Computed values

hydroxylated wurtzite ZnO(0001) (5.6 bridging OH/nm²), surface O atom (bonded to H and Zn; accepting an H bond from O; 0.7 Å above the adsorbate-free surface's top heavy atom) beside intact adsorbed H2S, coverage 0.92 × 10¹⁴ cm⁻² | r2SCAN ΔSCF on r2SCAN+rVV10 geometries (remark: its lab check passed, but had no case like this; the slab has an unscreened polarization field; at best metastable, as a reacted form is lower; a bond of the surface opens) | final-state relaxation term in BE(O 1s) − BE(substrate O 1s): 1.21 eV